(11-20)-oriented Li2BaCaP2 surface in P-3m1, 8.8 Å thick | r2SCAN+SOC | electron affinity χ: 1.83 eV
beta-gallium monosulfide in P63/mmc, Al-on-Ga substitution, 1 out of 16 | HSE06+D3(BJ) | calculated max. energy gap near EF: 2.363 eV | calculated E_LUMO − E_HOMO: 2.363 eV [measured: undoped GaS (hexagonal, P63/mmc): band gap 2.59 eV (indirect)]
(110)-oriented Ca2AuGa surface in P4/mmm, 5.0 Å thick | DFT-HSE06 | WF: 2.93 eV
IrBiSe in P21/c, (100) surface, 12.7 Å film | DFT-HSE06 (remark: doubtful: this k-mesh is coarse for a metal) | IP: 4.66 eV